Relaxed structures from a DFT study of the reaction GeH3SiH3(g) → GeH2SiH3* + H* (dissociative adsorption) at the two atoms of one dimer (bare Ge and bare Ge) on otherwise H-covered Ge(001)-2×1

They can include metastable forms and reference structures, such as a clean host or a free molecule. Learned potentials proposed many of the starting structures, and made any amorphous part.

A slab (Ge113H52Si), relaxed in r2SCAN+rVV10 with the first 64 atoms held:
166
Lattice="16.001 0 0 0 16.001 0 0 0 27.5" pbc="T T F"
H 2 0.829 6
H 6 0.829 6
H 10.001 0.829 6
H 14.001 0.829 6
H 2 3.171 6
H 6 3.171 6
H 10.001 3.171 6
H 14.001 3.171 6
H 2 4.829 6
H 6 4.829 6
H 10.001 4.829 6
H 14.001 4.829 6
H 2 7.171 6
H 6 7.171 6
H 10.001 7.171 6
H 14.001 7.171 6
H 2 8.83 6
H 6 8.83 6
H 10.001 8.83 6
H 14.001 8.83 6
H 2 11.172 6
H 6 11.172 6
H 10.001 11.172 6
H 14.001 11.172 6
H 2 12.83 6
H 6 12.83 6
H 10.001 12.83 6
H 14.001 12.83 6
H 2 15.172 6
H 6 15.172 6
H 10.001 15.172 6
H 14.001 15.172 6
Ge 2 2 7
Ge 6 2 7
Ge 10.001 2 7
Ge 14.001 2 7
Ge 2 6 7
Ge 6 6 7
Ge 10.001 6 7
Ge 14.001 6 7
Ge 2 10.001 7
Ge 6 10.001 7
Ge 10.001 10.001 7
Ge 14.001 10.001 7
Ge 2 14.001 7
Ge 6 14.001 7
Ge 10.001 14.001 7
Ge 14.001 14.001 7
Ge 0 2 8.414
Ge 4 2 8.414
Ge 8.001 2 8.414
Ge 12.001 2 8.414
Ge 0 6 8.414
Ge 4 6 8.414
Ge 8.001 6 8.414
Ge 12.001 6 8.414
Ge 0 10.001 8.414
Ge 4 10.001 8.414
Ge 8.001 10.001 8.414
Ge 12.001 10.001 8.414
Ge 0 14.001 8.414
Ge 4 14.001 8.414
Ge 8.001 14.001 8.414
Ge 12.001 14.001 8.414
Ge 4.033 0 9.824
Ge 7.971 0 9.823
Ge 12.033 0.001 9.821
Ge 15.97 0.001 9.82
Ge 4.03 4 9.821
Ge 7.972 4.001 9.823
Ge 12.036 3.999 9.82
Ge 15.966 4.001 9.823
Ge 4.029 8.001 9.822
Ge 7.973 8.001 9.821
Ge 12.039 8.001 9.822
Ge 15.966 8.001 9.822
Ge 4.029 12.001 9.823
Ge 7.97 11.999 9.826
Ge 12.028 11.999 9.825
Ge 15.963 12 9.823
Ge 2 0.003 11.147
Ge 10.003 -0.002 11.149
Ge 1.999 4.001 11.147
Ge 10.006 3.992 11.147
Ge 1.998 8.003 11.148
Ge 10.005 8 11.144
Ge 1.996 12.003 11.147
Ge 9.997 11.994 11.16
Ge 6.003 0 11.323
Ge 14.003 0.002 11.316
Ge 6 3.996 11.317
Ge 13.998 4.007 11.325
Ge 6.001 8.004 11.314
Ge 14.005 8 11.325
Ge 5.999 12.004 11.321
Ge 13.995 11.994 11.325
Ge 2 2.002 12.512
Ge 10.007 1.997 12.514
Ge 1.997 6.002 12.51
Ge 10.05 6 12.504
Ge 1.993 10.004 12.511
Ge 10.033 9.985 12.531
Ge 1.997 14.004 12.509
Ge 10.006 14.001 12.513
Ge 6.004 2.001 12.787
Ge 13.999 2.001 12.777
Ge 5.993 6.005 12.769
Ge 13.976 6.003 12.793
Ge 5.989 9.999 12.782
Ge 13.971 9.996 12.791
Ge 6.002 14 12.788
Ge 13.997 14.004 12.772
Ge 8.126 5.965 14.03
Ge 0.116 2.004 14.069
Ge 3.883 2.002 14.072
Ge 8.125 2.001 14.075
Ge 11.889 2.008 14.074
Ge 0.106 6 14.06
Ge 3.88 6.001 14.072
Ge 11.883 6.112 14.127
Ge 11.883 9.884 14.134
Ge 0.1 10.003 14.057
Ge 3.872 10.009 14.079
Ge 8.106 10.026 14.081
Ge 0.11 14.007 14.063
Ge 3.878 14.005 14.069
Ge 8.125 14.003 14.073
Ge 11.889 13.994 14.071
Ge 9.054 7.984 15.068
Ge 0.747 0.002 15.329
Ge 3.243 0.003 15.332
Ge 8.764 0.001 15.336
Ge 11.261 0 15.33
Ge 0.748 4.006 15.329
Ge 3.244 4.002 15.333
Ge 8.794 4 15.325
Ge 11.29 4.038 15.308
Ge 0.728 8.003 15.319
Ge 3.22 8.001 15.32
Ge 0.73 12.002 15.321
Ge 3.222 12.012 15.33
Ge 8.804 12.013 15.333
Ge 11.299 11.965 15.307
Ge 11.508 7.995 15.769
H 6.186 6.702 16.643
H 5.823 10.394 16.597
H 0.213 -0.001 16.772
H 3.779 0 16.775
H 8.227 -0.002 16.778
H 0.215 4.005 16.772
H 3.784 4.009 16.775
H 8.226 4.042 16.757
H 11.786 3.996 16.766
H 0.208 8.002 16.767
H 3.734 7.995 16.775
H 0.2 12.003 16.766
H 3.739 12.025 16.781
H 8.258 12.004 16.772
H 11.792 12.011 16.765
H 11.791 15.999 16.775
H 8.344 7.889 16.855
Ge 6.952 7.624 17.581
Si 6.012 9.768 17.925
H 4.719 9.64 18.636
H 6.966 10.558 18.739
H 7.371 6.866 18.836

A slab (Ge113H52Si), relaxed in r2SCAN+rVV10 with the first 64 atoms held:
166
Lattice="16.001 0 0 0 16.001 0 0 0 27.5" pbc="T T F"
H 2 0.829 6
H 6 0.829 6
H 10.001 0.829 6
H 14.001 0.829 6
H 2 3.171 6
H 6 3.171 6
H 10.001 3.171 6
H 14.001 3.171 6
H 2 4.829 6
H 6 4.829 6
H 10.001 4.829 6
H 14.001 4.829 6
H 2 7.171 6
H 6 7.171 6
H 10.001 7.171 6
H 14.001 7.171 6
H 2 8.83 6
H 6 8.83 6
H 10.001 8.83 6
H 14.001 8.83 6
H 2 11.172 6
H 6 11.172 6
H 10.001 11.172 6
H 14.001 11.172 6
H 2 12.83 6
H 6 12.83 6
H 10.001 12.83 6
H 14.001 12.83 6
H 2 15.172 6
H 6 15.172 6
H 10.001 15.172 6
H 14.001 15.172 6
Ge 2 2 7
Ge 6 2 7
Ge 10.001 2 7
Ge 14.001 2 7
Ge 2 6 7
Ge 6 6 7
Ge 10.001 6 7
Ge 14.001 6 7
Ge 2 10.001 7
Ge 6 10.001 7
Ge 10.001 10.001 7
Ge 14.001 10.001 7
Ge 2 14.001 7
Ge 6 14.001 7
Ge 10.001 14.001 7
Ge 14.001 14.001 7
Ge 0 2 8.414
Ge 4 2 8.414
Ge 8.001 2 8.414
Ge 12.001 2 8.414
Ge 0 6 8.414
Ge 4 6 8.414
Ge 8.001 6 8.414
Ge 12.001 6 8.414
Ge 0 10.001 8.414
Ge 4 10.001 8.414
Ge 8.001 10.001 8.414
Ge 12.001 10.001 8.414
Ge 0 14.001 8.414
Ge 4 14.001 8.414
Ge 8.001 14.001 8.414
Ge 12.001 14.001 8.414
Ge 4.032 0 9.823
Ge 7.971 0 9.822
Ge 12.035 -0.001 9.821
Ge 15.971 0 9.821
Ge 4.028 4 9.821
Ge 7.971 4.002 9.824
Ge 12.034 4.001 9.824
Ge 15.964 4.002 9.825
Ge 4.027 8 9.82
Ge 7.974 8 9.82
Ge 12.04 8 9.823
Ge 15.965 8 9.823
Ge 4.026 12.002 9.82
Ge 7.97 12 9.823
Ge 12.034 12 9.823
Ge 15.963 12 9.825
Ge 2.001 0.001 11.149
Ge 1.998 4.001 11.149
Ge 1.997 8.001 11.148
Ge 10.005 7.997 11.145
Ge 1.996 12.001 11.148
Ge 10.004 15.999 11.145
Ge 10.003 3.999 11.152
Ge 10.002 12.003 11.151
Ge 6.002 0 11.32
Ge 14.005 -0.001 11.318
Ge 5.999 3.996 11.315
Ge 13.997 4.011 11.331
Ge 6.001 7.999 11.309
Ge 14.005 8 11.331
Ge 5.996 12.009 11.312
Ge 13.998 11.991 11.33
Ge 2 2.001 12.512
Ge 10.008 1.995 12.508
Ge 1.997 6.001 12.513
Ge 10.043 6.005 12.521
Ge 1.995 10.001 12.511
Ge 10.046 9.993 12.512
Ge 2 14.001 12.512
Ge 10.007 14.003 12.513
Ge 6.001 2 12.782
Ge 14.002 2 12.777
Ge 5.989 6.002 12.77
Ge 13.974 6.007 12.806
Ge 5.982 10.001 12.761
Ge 13.975 9.995 12.802
Ge 6.002 14.002 12.785
Ge 14 14.001 12.779
Ge 8.106 10.048 14.03
Ge 0.118 2.001 14.071
Ge 3.883 2 14.072
Ge 8.124 1.996 14.063
Ge 11.889 2.004 14.068
Ge 0.111 6.003 14.068
Ge 3.88 6.001 14.074
Ge 8.112 5.97 14.051
Ge 11.878 6.117 14.144
Ge 11.879 9.887 14.137
Ge 0.11 10 14.067
Ge 3.878 10.003 14.071
Ge 0.117 14.001 14.07
Ge 3.883 14.002 14.07
Ge 8.123 14.003 14.072
Ge 11.888 13.992 14.074
Ge 9.025 8.017 15.051
Ge 0.752 0 15.331
Ge 3.248 0 15.332
Ge 8.762 0.002 15.332
Ge 11.258 0 15.329
Ge 0.751 4.004 15.33
Ge 3.247 4 15.333
Ge 8.793 3.986 15.322
Ge 11.291 4.029 15.307
Ge 0.749 8.002 15.33
Ge 3.245 8.003 15.331
Ge 0.75 11.998 15.329
Ge 3.246 12.004 15.332
Ge 8.789 12.007 15.327
Ge 11.285 11.965 15.31
Ge 11.473 8.008 15.777
H 8.029 8.251 16.683
H 0.22 0 16.775
H 3.785 0.001 16.774
H 8.223 0.006 16.774
H 11.787 0.004 16.775
H 0.221 4.001 16.775
H 3.786 4.004 16.775
H 8.223 3.986 16.756
H 11.786 3.971 16.765
H 0.222 8.001 16.776
H 3.784 8.006 16.775
H 0.219 12 16.774
H 3.784 12 16.773
H 8.221 11.968 16.758
H 11.777 12.01 16.769
H 6.426 6.413 17.054
Ge 7.403 7.311 17.803
H 10.111 5.631 17.917
H 6.638 8.315 18.66
Si 9.197 6.235 18.909
H 9.906 7.249 19.721
H 8.623 5.189 19.789

A slab (Ge113H52Si), relaxed in r2SCAN+rVV10 with the first 64 atoms held:
166
Lattice="16.001 0 0 0 16.001 0 0 0 27.5" pbc="T T F"
H 2 0.829 6
H 6 0.829 6
H 10.001 0.829 6
H 14.001 0.829 6
H 2 3.171 6
H 6 3.171 6
H 10.001 3.171 6
H 14.001 3.171 6
H 2 4.829 6
H 6 4.829 6
H 10.001 4.829 6
H 14.001 4.829 6
H 2 7.171 6
H 6 7.171 6
H 10.001 7.171 6
H 14.001 7.171 6
H 2 8.83 6
H 6 8.83 6
H 10.001 8.83 6
H 14.001 8.83 6
H 2 11.172 6
H 6 11.172 6
H 10.001 11.172 6
H 14.001 11.172 6
H 2 12.83 6
H 6 12.83 6
H 10.001 12.83 6
H 14.001 12.83 6
H 2 15.172 6
H 6 15.172 6
H 10.001 15.172 6
H 14.001 15.172 6
Ge 2 2 7
Ge 6 2 7
Ge 10.001 2 7
Ge 14.001 2 7
Ge 2 6 7
Ge 6 6 7
Ge 10.001 6 7
Ge 14.001 6 7
Ge 2 10.001 7
Ge 6 10.001 7
Ge 10.001 10.001 7
Ge 14.001 10.001 7
Ge 2 14.001 7
Ge 6 14.001 7
Ge 10.001 14.001 7
Ge 14.001 14.001 7
Ge 0 2 8.414
Ge 4 2 8.414
Ge 8.001 2 8.414
Ge 12.001 2 8.414
Ge 0 6 8.414
Ge 4 6 8.414
Ge 8.001 6 8.414
Ge 12.001 6 8.414
Ge 0 10.001 8.414
Ge 4 10.001 8.414
Ge 8.001 10.001 8.414
Ge 12.001 10.001 8.414
Ge 0 14.001 8.414
Ge 4 14.001 8.414
Ge 8.001 14.001 8.414
Ge 12.001 14.001 8.414
Ge 4.033 0 9.824
Ge 7.971 0 9.823
Ge 12.034 -0.001 9.821
Ge 15.97 -0.001 9.82
Ge 4.028 4 9.823
Ge 7.97 4.002 9.825
Ge 12.028 4.002 9.825
Ge 15.962 4.001 9.824
Ge 4.029 7.999 9.821
Ge 7.973 8 9.82
Ge 12.04 7.999 9.821
Ge 15.966 8.001 9.822
Ge 4.03 12.001 9.821
Ge 7.972 12 9.824
Ge 12.037 12.002 9.82
Ge 15.967 12 9.824
Ge 10.003 0.002 11.147
Ge 1.996 3.997 11.146
Ge 1.998 7.999 11.147
Ge 10.005 8.002 11.143
Ge 2 11.999 11.148
Ge 10.007 12.009 11.146
Ge 2 15.998 11.148
Ge 9.997 4.007 11.16
Ge 6.003 0 11.323
Ge 5.999 3.996 11.32
Ge 13.994 4.007 11.326
Ge 6.001 7.997 11.312
Ge 14.005 8.001 11.326
Ge 6 12.004 11.317
Ge 14 11.994 11.325
Ge 14.003 15.999 11.316
Ge 1.997 1.997 12.51
Ge 10.006 2 12.512
Ge 1.991 5.997 12.509
Ge 10.034 6.018 12.53
Ge 2 9.998 12.512
Ge 10.053 10.001 12.502
Ge 2.001 13.998 12.512
Ge 10.008 14.005 12.513
Ge 6.002 2 12.787
Ge 13.997 1.998 12.774
Ge 5.989 6.001 12.779
Ge 13.97 6.005 12.793
Ge 5.994 9.995 12.77
Ge 13.978 9.998 12.792
Ge 6.004 13.999 12.786
Ge 14.001 14 12.777
Ge 8.129 10.036 14.027
Ge 0.111 1.994 14.065
Ge 3.879 1.993 14.069
Ge 8.125 1.998 14.072
Ge 11.889 2.007 14.071
Ge 0.1 5.997 14.059
Ge 3.871 5.991 14.071
Ge 8.106 5.976 14.077
Ge 11.881 6.117 14.136
Ge 11.886 9.889 14.127
Ge 0.108 10.001 14.06
Ge 3.883 9.998 14.075
Ge 0.116 13.997 14.069
Ge 3.883 13.998 14.072
Ge 8.126 14 14.074
Ge 11.89 13.994 14.072
Ge 9.05 8.017 15.07
Ge 8.764 -0.001 15.335
Ge 11.261 0 15.33
Ge 0.734 3.999 15.322
Ge 3.226 3.988 15.327
Ge 8.799 3.989 15.33
Ge 11.293 4.036 15.307
Ge 0.729 7.997 15.32
Ge 3.221 7.995 15.321
Ge 0.748 11.994 15.329
Ge 3.244 11.999 15.334
Ge 8.797 12.001 15.321
Ge 11.293 11.965 15.306
Ge 0.748 15.998 15.329
Ge 3.243 15.997 15.333
Ge 11.506 8.009 15.771
H 5.829 5.595 16.526
H 6.163 9.294 16.614
H 3.781 0 16.775
H 8.227 -0.001 16.777
H 11.791 0.001 16.775
H 0.209 3.999 16.768
H 3.746 3.98 16.776
H 8.255 3.991 16.769
H 11.782 3.99 16.767
H 0.21 7.998 16.769
H 3.737 7.994 16.776
H 8.335 8.137 16.84
H 0.216 11.995 16.773
H 3.783 11.994 16.777
H 8.228 11.957 16.753
H 11.788 12.009 16.764
H 0.214 15.998 16.773
Ge 6.926 8.369 17.552
Si 6.023 6.206 17.862
H 4.735 6.311 18.586
H 6.996 5.418 18.655
H 7.319 9.11 18.824
